DFT results

Formula; Space group; Method; Result; experiment
orthorhombic BaMgO₂; Cmcm; r2SCAN; "mass density 5.11 g/cc; decomposition energy ΔEd (compound minus competing phases) 72 meV atom⁻¹; E_coh 5.15 eV atom⁻¹"; -
trigonal Ti₂Co₃Sn; P3̄m1; r2SCAN; "mass density 7.88 g/cc; decomposition energy ΔEd (compound minus competing phases) -6 meV atom⁻¹; E_coh 4.86 eV atom⁻¹; N(EF) 0.26 per eV per atom"; -
Sn2O3; R-3; rev-vdW-DF2; "mass density 5.46 g/cc; decomposition energy ΔEd (compound minus competing phases) 43 meV atom⁻¹"; -
ThRu; Cmcm; r2SCAN; "mass density 12.40 g/cc; decomposition energy ΔEd (compound minus competing phases) -113 meV atom⁻¹; E_coh 6.66 eV atom⁻¹; N(EF) 0.60 per eV per atom"; -
stannite Cu₂CdGeSe₄; -; r2SCAN; "mass density 5.65 g/cc; decomposition energy ΔEd (compound minus competing phases) 3 meV atom⁻¹; E_coh 3.27 eV atom⁻¹"; density = 5.707 g/cm³ (stannite, 300 K, X-ray)
Ti₂TlC MAX phase; -; PBEsol; "mass density 8.69 g/cc; decomposition energy ΔEd (compound minus competing phases) -46 meV atom⁻¹; N(EF) 0.29 per eV per atom"; density = 8.63 g/cm³ (theoretical density from lattice parameters)
monoclinic LiLaO₂; P2₁/c; r2SCAN; "mass density 5.64 g/cc; decomposition energy ΔEd (compound minus competing phases) 10 meV atom⁻¹; E_coh 5.83 eV atom⁻¹"; -
orthorhombic Rh₂Si; Pnma; r2SCAN; "mass density 9.86 g/cc; decomposition energy ΔEd (compound minus competing phases) -33 meV atom⁻¹; E_coh 5.93 eV atom⁻¹; N(EF) 0.75 per eV per atom"; density = 9.9 g/cm³ (α-Co2Si type)
La2Pt3GaSi4; P-4m2; r2SCAN; "mass density 9.43 g/cc; decomposition energy ΔEd (compound minus competing phases) -12 meV atom⁻¹; E_coh 5.71 eV atom⁻¹; N(EF) 0.32 per eV per atom"; -
rhombohedral Cr₃TiTe₈; R3̄m; r²SCAN+rVV10; "mass density 6.28 g/cc; decomposition energy ΔEd (compound minus competing phases) 32 meV atom⁻¹; E_coh 3.48 eV atom⁻¹; N(EF) 0.37 per eV per atom"; -
Cu2SiSe3; Imm2; r2SCAN; "mass density 5.23 g/cc; decomposition energy ΔEd (compound minus competing phases) 27 meV atom⁻¹; N(EF) 0.06 per eV per atom"; Cu2SiSe3 (β, monoclinic, Cc): density = 5.237 g/cm³ (X-ray density)
KSi2BO6; P212121; r2SCAN; "mass density 2.74 g/cc; decomposition energy ΔEd (compound minus competing phases) -36 meV atom⁻¹; E_coh 6.19 eV atom⁻¹"; -
Hf2AuAl3; R-3m; r2SCAN; "mass density 10.19 g/cc; decomposition energy ΔEd (compound minus competing phases) -22 meV atom⁻¹; E_coh 5.08 eV atom⁻¹; N(EF) 0.44 per eV per atom"; -
1T-TiSeS; P3m1; r²SCAN+D4; "mass density 4.20 g/cc; decomposition energy ΔEd (compound minus competing phases) -3 meV atom⁻¹; N(EF) 0.10 per eV per atom"; -
tetragonal LaPtAl₃; I4mm; r2SCAN; "mass density 6.75 g/cc; decomposition energy ΔEd (compound minus competing phases) -17 meV atom⁻¹; E_coh 5.00 eV atom⁻¹; N(EF) 0.48 per eV per atom"; -
triclinic K₂₄Ag₇GaF₄₈; P1̄; r2SCAN; "mass density 3.39 g/cc; decomposition energy ΔEd (compound minus competing phases) -3 meV atom⁻¹; E_coh 3.51 eV atom⁻¹"; -
orthorhombic AgAlO₂; Pna2₁; r²SCAN+rVV10; "mass density 5.50 g/cc; decomposition energy ΔEd (compound minus competing phases) 103 meV atom⁻¹; E_coh 5.27 eV atom⁻¹"; -
hexagonal La₆CoPd₂; P6̄2m; r2SCAN; "mass density 7.38 g/cc; decomposition energy ΔEd (compound minus competing phases) 104 meV atom⁻¹; E_coh 4.37 eV atom⁻¹; N(EF) 0.91 per eV per atom"; -
alpha-MnMoO4-type CrVO₄; C2/m; r²SCAN+U; "mass density 3.93 g/cc; decomposition energy ΔEd (compound minus competing phases) 12 meV atom⁻¹"; -
rhombohedral Ba₄Cu; R3̄m; optB86b-vdW; "mass density 4.14 g/cc; decomposition energy ΔEd (compound minus competing phases) 17 meV atom⁻¹; N(EF) 1.29 per eV per atom"; -
distorted-rutile NbO₂; I4₁/a; r2SCAN; "mass density 5.88 g/cc; E_coh 6.83 eV atom⁻¹"; density = 5.9 g/cm³ (single crystal, 293 K), cohesive energy = 6.9272 eV per atom (tetragonal, 0 K)
hexagonal CaRh₆GeBi₃; P6̄m2; r2SCAN; "mass density 11.11 g/cc; decomposition energy ΔEd (compound minus competing phases) 49 meV atom⁻¹; E_coh 4.49 eV atom⁻¹; N(EF) 0.43 per eV per atom"; -
zinc-blende CoO; F-43m; r²SCAN+U; "mass density 5.25 g/cc; decomposition energy ΔEd (compound minus competing phases) -69 meV atom⁻¹"; CoO (cubic, Fm-3m): density = 6.43 g/cm³
tetragonal FeCo₂Al₂; I4/mmm; r2SCAN; "mass density 6.13 g/cc; decomposition energy ΔEd (compound minus competing phases) 123 meV atom⁻¹; E_coh 4.58 eV atom⁻¹; N(EF) 0.16 per eV per atom"; -
orthorhombic U₂Tc; Cmmm; r2SCAN; "mass density 16.93 g/cc; decomposition energy ΔEd (compound minus competing phases) 141 meV atom⁻¹; E_coh 5.70 eV atom⁻¹; N(EF) 1.54 per eV per atom"; -
rhombohedral LaBi₃Te₆; R3m; r²SCAN+rVV10; "mass density 7.04 g/cc; decomposition energy ΔEd (compound minus competing phases) 50 meV atom⁻¹; E_coh 3.29 eV atom⁻¹"; -
monoclinic LiAs; P2₁/c; r²SCAN+rVV10; "mass density 3.82 g/cc; decomposition energy ΔEd (compound minus competing phases) -15 meV atom⁻¹; E_coh 2.91 eV atom⁻¹"; density = 3.77 g/cm³ (monoclinic, X-ray)
trigonal Mg₂In₂Te₅; P3̄m1; r²SCAN+rVV10; "mass density 5.24 g/cc; decomposition energy ΔEd (compound minus competing phases) 20 meV atom⁻¹; E_coh 3.06 eV atom⁻¹"; -
BaV3O8; P21/m; r²SCAN+U; "mass density 4.29 g/cc; decomposition energy ΔEd (compound minus competing phases) -16 meV atom⁻¹"; -
hexagonal Sc₂GaS; P6₃/mmc; r²SCAN+rVV10; "mass density 4.15 g/cc; decomposition energy ΔEd (compound minus competing phases) 99 meV atom⁻¹; E_coh 4.99 eV atom⁻¹; N(EF) 0.58 per eV per atom"; -
monoclinic LiC₆O₅N₂H₅; P2₁/m; r²SCAN+D4; "mass density 1.84 g/cc; decomposition energy ΔEd (compound minus competing phases) 179 meV atom⁻¹"; -
Pd2CuSn; Pmma; r2SCAN; "mass density 10.66 g/cc; decomposition energy ΔEd (compound minus competing phases) 73 meV atom⁻¹; E_coh 4.16 eV atom⁻¹; N(EF) 0.56 per eV per atom"; Pd2CuSn (cabriite, Pmmm): density = 11.1 g/cm³ (directly measured, natural mineral)